DFT results

BaSrAgAuO4 (#2)
functional: AM05
electron effective mass: 0.43 m_0

Sr4Zr3PbO12 (#2)
functional: rSCAN
remark: doubtful: it includes the strain energy of another functional's geometry
mixing enthalpy with respect to Pnma SrZrO3 and Pnma SrPbO3: 0.893 meV atom⁻¹